Simulation summary

HfRh2AsP in P-3m1, No. 164, superlattice, 2/2 stacking; DFT-PBEsol; heat of formation -0.83 eV per atom